Simulation summary

MoO(NH)* → MoON* + H* on the Mo/N-terminated β-Mo2N(001) surface
functional: harmonic transition-state theory on RPBE//rev-vdW-DF2
base-10 logarithm of the forward reaction rate constant in s⁻¹ at 200 °C: -2.7
base-10 logarithm of the forward reaction rate constant in s⁻¹ at 300 °C: 0.1
base-10 logarithm of the forward reaction rate constant in s⁻¹ at 400 °C: 2.0
log10 of the site-normalized backward rate constant in s⁻¹ at unit coverages, 300 °C: 5.3

lanthanum and tantalum co-doped tetragonal-phase Hf0.5Zr0.5O2 (P42/nmc), at 3.12% and 3.12% of cation sites, respectively, fully relaxed Hf15Zr15LaTaO64 supercell, one special quasi-random structure
functional: r²SCAN+rVV10
remark: this method missed its lab check
relative energy with respect to the ferroelectric Pca2_1 phase: 46.8 meV per formula unit

gas-phase reaction Ni(CH2CHCH2)Cp → Ni + cyclo[CH(CH2CHCH2)CHCHCHCH]
functional: CCSD(T)//PBE0-D3(BJ)
remark: the same calculation in ωB97M-V missed its lab check on main-group barriers; the saddle lies below the separated products; a large T1 diagnostic; the products need a change of spin
activation enthalpy ΔH‡ at 298 K, one step: 195.0 kJ mol⁻¹

the gas-phase reaction MoCp(CO)2(NO) → Mo(CO)2(NO) + Cp
functional: a collision-limit estimate on PBE0-D3(BJ)
remark: not checked against measurements
log10(k∞,max/s⁻¹) at 200 °C: -32.4
log10(k∞,max/s⁻¹) at 300 °C: -23.0
log10(k∞,max/s⁻¹) at 400 °C: -16.5

thermal ALD, film: NbSi2, starting surface: NbSi2(10-12), Si-terminated, pulse sequence: NbF5, SiH3Cl, doses: 10 Pa for 2 s then 100 Pa for 10 s, with 5 s purges
functional: a mean-field microkinetic model on optB88-vdW//rev-vdW-DF2 (worse than guessing on published processes)
remark: this model missed its lab check; some by-products' volatility is assumed; saturation is unsure, as dense layers rebuild the surface; self-limited growth, off the film's composition, with solid Nb3Cl8 favoured
net per-cycle Nb growth at 100 °C: 2.0 atoms/nm²
net per-cycle Si growth at 100 °C: 1.2 atoms/nm²

InGaZnO4 (amorphous, low density, 5.24 g/cm³), O atom (bonded to 2 In and 1 Ga; 3.70 Å from the defect) at interstitial H (charge +1; as a hydroxyl; nearest metals Ga at 2.4 Å, Zn at 2.4 Å, In at 3.1 Å, Ga at 3.3 Å and Ga at 3.3 Å)
functional: HSE06 on r²SCAN geometries
remark: such values missed their lab check; a learned potential made the glass
¹⁷O quadrupolar coupling constant C_Q: 5.20 MHz

rock-salt LuS (space group #225), r2SCAN-optimized geometry
functional: LAK + Boltzmann transport with a constant mean free path
remark: not checked against measurements
orbital contribution to the transverse MR ratio (3-axis avg., B·λ = 100 T·nm): 0.54 %
orbital contribution to the transverse MR ratio (3-axis avg., B·λ = 1000 T·nm): 10 %
orbital magnetoresistance with field parallel to current (average of three axes, B times mean free path = 100 T nm): 0.26 %
orbital magnetoresistance with field parallel to current (average of three axes, B times mean free path = 1000 T nm): 2.3 %

rearranged form of amorphous SiO2 with F, one impact of a neutral 35 eV Ar atom, incidence along the surface normal, impact parameter 0.56 Å with respect to F at 1.4 Å depth and 0.92 Å with respect to Si at 2.3 Å depth, surface temperature 0 K, depth counted downward from the top host atom
functional: r²SCAN molecular dynamics
remark: the total energy wasn't well conserved; one trajectory, not a mean; a learned potential made the glass
kinetic energy carried by the projectile 1 fs into the trajectory: 35.02 eV
kinetic energy carried by the projectile 6 fs into the trajectory: 34.87 eV
kinetic energy carried by the projectile 11 fs into the trajectory: 32.94 eV
kinetic energy carried by the projectile 16.5 fs into the trajectory: 21.49 eV
kinetic energy carried by the projectile 17.8 fs into the trajectory: 17.79 eV
kinetic energy carried by the projectile 24.5 fs into the trajectory: 7.88 eV

SiH3(NMe2) adsorbed on hydroxylated bixbyite In2O3(111), with 3.4 bridging OH per nm², not dissociated, surface concentration 0.56E14 cm-2
functional: RPBE-D3//r²SCAN+rVV10
remark: not checked against measurements; a bond of the surface opens
E_ads (negative for stable adsorption): -0.88 eV

bare Ru(0001), gain peak (mostly the C-H stretch of CH3 bonded to N; the 3rd highest in wavenumber of 4 such) in the infrared difference spectrum (after less before, reacting groups only, field normal to the surface, 20 cm-1 line width) of the step Hf(NMe2)4 → Hf(NMe2)3* + NMe2*, 1.0 nm² cell
functional: r²SCAN+rVV10
remark: such values missed their lab check in r2SCAN+rVV10; the product may have lower forms
harmonic normal-mode frequency: 2832 cm⁻¹

gaseous SiH2(NMe3), name: dihydrido(trimethylamine)silicon
functional: binary-encounter-Bethe (BEB) theory on Hartree-Fock orbitals with an ωB97M-V threshold
remark: not checked against measurements
total ionisation cross section σ_ion for 50 eV electrons: 14.6 Å²
total ionisation cross section σ_ion for 70 eV electrons: 15.0 Å²
total ionisation cross section σ_ion for 100 eV electrons: 14.3 Å²
total ionisation cross section σ_ion for 200 eV electrons: 11.0 Å²
total ionisation cross section σ_ion for 500 eV electrons: 6.32 Å²
total ionisation cross section σ_ion for 1000 eV electrons: 3.80 Å²

Si(111) whose top-layer Si atoms each carry one F, etch step (*Si)3SiF + F2(g) → (*Si)2SiF2 + *SiF (F2 breaking the Si-Si back bond), 1.15 nm² supercell
functional: r²SCAN+rVV10
length of the new Si-F bond in the product (shorter of two): 1.60 Å
length of the new Si-F bond in the product (longer of two): 1.66 Å

the gas-phase reaction Al(N(CH3)2)2Br → Al(N(CH3)2)Br + N(CH3)2
functional: r²SCAN-D4//PBE0-D3(BJ)
remark: not checked against measurements
reaction enthalpy at 298 K: 343.8 kJ mol⁻¹

solid Ta(tBu-amd)2(NtBu)F, ordered model of a disordered molecular solid, P21/c symmetry, primitive-cell Z = 4
functional: rev-vdW-DF2
remark: this method missed its lab check on differences between like compounds; this functional's sublimation energies depend on the pseudopotentials
electronic sublimation energy (no vibrational corrections): 144.2 kJ mol⁻¹
latent heat of sublimation at 298 K, estimated by subtracting 2RT from the static energy: 139.3 kJ mol⁻¹
cohesive energy of the crystal relative to unrelaxed molecules: 148.4 kJ mol⁻¹
ΔE_intra (crystal conformation → relaxed gas-phase conformation): -4.2 kJ mol⁻¹

extra zinc atom in amorphous SiOₓ where x = 1.75, ensemble mean over amorphous models, lowest-energy site in each
functional: DD-PBE0 on r²SCAN geometries
remark: not checked against measurements; the glass is a bond-switching model
(2+/0) charge transition level above the VBM: 2.91 eV

antipolar orthorhombic (Pbca) ZrO2 with Ga on 3.12% of the cation sites, Sc on 3.12% of the cation sites and compensating vacancies on 1.56% of the O sites, stress-free, one quasi-random Zr30GaScO63 cell
functional: r²SCAN
remark: not checked against measurements
shortest pseudocubic lattice parameter: 5.042 Å
middle pseudocubic lattice parameter: 5.099 Å
largest of the three pseudocubic cell lengths: 5.255 Å

an isolated pair of neutral Al and Ga atoms, lowest electronic state found, head-on collision, by centre-of-mass energy
functional: scalar-relativistic MP2
remark: not checked against measurements
closest-approach distance at 1000 eV: 0.4616 Å
closest-approach distance at 3000 eV: 0.3071 Å

gas-phase dissociation GeHEt2⁺ → GeHEt⁺ + C2H5
functional: ωB97M-V//ωB97X-D3(BJ)
remark: not checked against measurements
ΔE_diss(0 K): 3.55 eV

a free-standing (011) film of 12 cation layers cut from polar orthorhombic (Pca21) HfO2, polar axis c, with 1 × (F⁻ added on the positive face and O replaced by F on the negative face) per 37 Å² cell
functional: one-shot HSE06 on r²SCAN+rVV10 orbitals and geometries
remark: not checked against measurements; the k-mesh can miss a band edge
IP of the P+ surface: 8.96 eV
ionization potential (IP) of the negative polar face: 6.70 eV
P+ surface electron affinity: 3.70 eV
P− surface electron affinity: 1.43 eV
computed energy band gap (counting any surface states): 5.27 eV

fcc-Ir(111)/melt-quenched-TiN/fcc-Ir(111) stack with a barrier of about 5 Å, E_min of 3 small samples, layers bottom to top, close-packed rows parallel, leads mutually aligned
functional: r²SCAN
remark: a learned potential made the glass; the film has reacted with the leads
mean Bader charge of the interlayer's Ti atoms: 1.82 e
mean Bader charge of the interlayer's N atoms: -1.51 e

H loss from cyclo[CCHCHCHCH]* to the surface, giving cyclo[CCCHCHCH]* + H*, on Rh(211)
functional: harmonic transition-state theory on rev-vdW-DF2
remark: this method missed its lab check on barriers
base-10 logarithm of the forward reaction rate constant in s⁻¹ at 200 °C: 5.5
base-10 logarithm of the forward reaction rate constant in s⁻¹ at 300 °C: 6.8
base-10 logarithm of the forward reaction rate constant in s⁻¹ at 400 °C: 7.7
log10 of the site-normalized backward rate constant in s⁻¹ at unit coverages, 300 °C: 7.8

bare Pt(111), one impact of a neutral 4 eV Xe atom, incident at 45° from the normal, on a line that passes 1.69 Å from Pt at the top and 0.41 Å from Pt at the top, slab at 0 K, depths below the host's highest atom, negative above it
functional: r²SCAN molecular dynamics
remark: one trajectory, not a mean
potential energy change at 467 fs: 0.56 eV

wurtzite GaN (space group P63mc), W on Ga's site, charge +3, no free-carrier scattering, 1e20 defects/cm³, averaged over directions
functional: PBEsol (partly with r²SCAN force constants) + T-matrix and Boltzmann transport
remark: the same calculation in r2SCAN missed its lab check on dopants that give free carriers; from a small supercell, whose images affect the defect strongly
lattice thermal conductivity κ_L at room temperature in the mass-only approximation for defect scattering: 110 W/mK

a-Al2O3 slab with 7.2 surface OH per nm², reaction O-H* + MoO2Br2 → O-MoO2Br* + HBr at a full inhibitor layer of bis(dimethylamino)dimethylsilane (bound by SiMe2(NMe2)2 + H* → SiC4H12N* + C2H7N; 1.8 per nm²), in-plane cell area 1.11 nm², pressure of the gas 10 Pa
functional: transition-state theory on HSE06-D3(BJ)//r²SCAN+rVV10
remark: not checked against measurements; an unconfirmed saddle; one patch of a glass that a learned potential made; the slab has a lower form; with estimated vibrations
Arrhenius activation energy of the reaction from the adsorbed state at 400 °C: 0.98 eV
log10[k(400 °C)/s⁻¹] for the adsorbed precursor state reacting: 5.9
log10 of the reactive sticking coefficient at 400 °C: -0.8

w-AlN with 12.5% of the cation sites occupied by Mg and 12.5% by Zr (dopants in every other c-plane only), Al36Mg6Zr6N48 cell at its equilibrium lattice parameters
functional: HSE
remark: the same calculation in r2SCAN+rVV10 missed its lab check
k_t^2: 10.6 %

GaP, interstitial tungsten atom
functional: r²SCAN
shortest W–Ga bond length, q = +2: 2.52 Å
shortest W–Ga bond length, q = +1: 2.49 Å
shortest W–Ga bond length, q = 0: 2.48 Å

gas-phase ion-pair formation e⁻ + Sn(vinyl)4 → Sn(vinyl)3⁺ + C2H3⁻ + e⁻
functional: B2GP-PLYP-D3(BJ)//ωB97X-D3(BJ)
remark: not checked against measurements
0 K thermochemical limit for the reaction: 8.80 eV

HfO2 (polar orthorhombic, Pca2_1) co-doped with Gd on 3.12% and Sc on 3.12% of cation sites, with charge-compensating vacancies on 1.56% of the O sublattice, stress-free, one Hf30GdScO63 SQS, monodomain, 1 = long axis, 3 = polarization direction with fluorite as the nonpolar reference
functional: r²SCAN+rVV10
clamped-ion e33: 0.59 C m⁻²
internal-strain contribution to the piezoelectric constant e33: -1.88 C m⁻²
clamped-ion elastic constant C33: 446 GPa

a bilayer of α-In2Se3 (fourfold side down) on α-In2Se3 (fourfold side up) in AcBbA BcCaB stacking, at -1% biaxial strain, sites lettered from the bottom, anions in capitals
functional: HSE06 on r²SCAN+rVV10 geometries
remark: not checked against measurements; a layer's own planes slip at some shifts, so it may keep its form only by symmetry
computed energy band gap: 1.31 eV

Cl adsorbed on clean InP(110), coverage 8.2 nm⁻², 1.47 nm² supercell
functional: HSE06//r²SCAN+rVV10
remark: a rebuilt layer, which a real surface needn't reach; r2SCAN+rVV10 missed its lab check on level shifts
E_VBM − E_vac for the upper half of the slab: -7.00 eV
lowest unoccupied state in the upper half of the slab, referenced to the vacuum level: -5.42 eV

O(2×1)/Mo(110) with threefold-hollow adsorption at θ_O = 0.5, surface O atom (bonded to 3 Mo, and to B of the adsorbate; 0.1 Å above the adsorbate-free surface's top heavy atom) beside intact adsorbed BF3, adsorbed at an areal density of 0.89/nm²
functional: PBEsol ΔSCF on r²SCAN+rVV10 geometries
remark: its lab check passed, but had no case like this
O 1s BE (vs. E_F, one-point calibration to experiment): 531.41 eV

Si-N bond-breaking reaction in wet etching of silicon nitride by aqueous HF plus H3O⁺ (cluster model Si(NHSiH3)(NH2)2-NH2), with 3 extra water molecules treated explicitly, 1 mol L⁻¹ preassembled etchant, via an associative pathway
functional: LC-ωPBE-D3(BJ)/SMD//B3LYP-D4
remark: this method missed its lab check; ωB97M-V's Si-N barriers are far below those from measured etch rates
Gibbs free energy barrier at 25 °C (largest rise from the reactants or any preceding minimum): 37.8 kJ mol⁻¹
log10 of the Eyring rate constant per bond (s⁻¹) at 25 °C and 1 M preassociated etchant: 6.2